MgCd5SeTe5 in #6, P at the Se position, 1 of 4 replaced by HSE06 => calculated largest spacing between adjacent energy levels near the Fermi level 1.638 eV, calculated HOMO-LUMO gap 0.000 eV
CoAgAl2 in I-4m2, (100) surface, 9.1 Å film by EAM (force field) => γ_surf 1.20 J/m2